Calculated properties

According to transition-state theory on HSE06-D3(BJ)//r²SCAN+rVV10, dichlorodimethylsilane adsorbed on methylated amorphous SiO2 (a model of SiOCH), with 2.8 Si-CH3 and 1.4 OH per nm² (1.45 nm² cell, gas at 10 Pa) (remark: not checked against measurements; one patch of a glass that a learned potential made; the slab may have a lower form) has a log10 of the equilibrium fractional coverage by the intact molecule, ignoring reactions (250 °C) of -6.3.